DFT results

formula	space group	system	functional	theoretical Eg [eV]
ZnCdMg2O4	Cm	+0.5% biaxial strain in the (001) plane	HISS	3.81
Au3Sc2Ca	P4/mmm	-	TM	0.00
Mg6CdS7	R3m	-	DFT-HSE06	3.40
CuAu-ordered GaAlN2	P-4m2	-	DD-RSH-CAM	4.75
ZnCaOTe	P6_3mc	-	DFT-HSE06	2.41
Sn3S4Se2	C2/m	-1.5% uniaxial strain along [010]	HSE12	1.70
InHgPTe	R3m	on the lattice of HgInPSe	DFT-HSE06	0.55
Ag2SrSeTe	P3m1	-	HSE03	1.03